DFT results

## intermetallic Nb$_6$PdPt (Pm$\bar{3}$, cubic)
DFT (PBEsol) results
calculated band gap: 0.00 eV

## tetragonal perovskite PbVO$_3$
DFT (r2SCAN) results
largest atomic moment: 0.69 μB
magnetisation: 0.00 T
lead of parallel spins over the best other order: -19 meV per magnetic atom

## CaNiH3 (Pm-3m)
DFT (r2SCAN) results
shear modulus: 60 GPa
Young's modulus: 151 GPa

## intermetallic Sc$_3$Ni$_3$Al (001) (Cmcm, orthorhombic), treated as non-magnetic
DFT (r2SCAN) results
surface energy: 1.64 J/m2

## GdNi2B2 (I4/mmm)
DFT (r2SCAN) results
formation energy: -0.44 eV/atom

## manganese iron boride (MnFeB$_2$) (Amm2, orthorhombic)
PBEsol+DMFT at 600 K with a fixed double counting, paramagnetic results
paramagnet's gap by DMFT: 0.0 eV
largest instantaneous local moment along one axis by DMFT: 2.38 μB
lasting local moment by DMFT: 1.54 μB

## intermetallic Fe$_2$Co (105) (I4/mmm, tetragonal)
DFT (r2SCAN) results
surface energy: 2.79 J/m2

## K$_2$Ga$_2$Sb$_2$O$_7$ (0001) (P$\bar{3}$m1, trigonal)
DFT (r2SCAN) results
surface energy: 0.25 J/m2

## Ca$_2$SiS$_4$ (Pnma, orthorhombic)
the RPA on formation and cohesion (on r²SCAN's orbitals) results
formation energy by the RPA: -1.78 eV per atom
cohesive energy by the RPA: 4.42 eV per atom

## intermetallic Ba$_5$Pb$_3$ (I4/mcm, tetragonal)
DFT (r2SCAN) results
magnetic moment: 0.00 μB/atom

## intermetallic Ru$_4$Pt$_3$ (I4/mmm, tetragonal)
derived from VASP (r²SCAN) and from the RPA on formation and cohesion (on r²SCAN's orbitals) results
excess of the RPA's formation energy over the functional's: 0.00 eV per atom

## molybdenum phosphide (MoP) (P$\bar{6}$m2, hexagonal), (11$\bar{2}$2) surface plane
DFT (r2SCAN) results
work function: 4.54 eV

## hafnium tungsten nitride (HfWN$_2$) (Pnma, orthorhombic)
DFT (r2SCAN) results
formation energy: -1.15 eV/atom

## chalcopyrite MgSiP$_2$
DFT (LDA) results
bulk modulus: 79 GPa

## magnesium chromium titanium sulfide (Mg$_2$Cr$_3$TiS$_8$) (R$\bar{3}$m, rhombohedral)
DFT (r2SCAN) results
formation energy: -1.32 eV/atom

## hafnium molybdenum carbide (Hf$_2$Mo$_2$C$_3$) (R$\bar{3}$m, rhombohedral), double counting: fixed, bands: pbesol, kelvin: 600
PBEsol+DMFT at 600 K with a fixed double counting results
magnetic ions' share of the states at the poorer edge of the gap by DMFT, taken as 0 if there is no gap or a wide band sets it: 0.00 %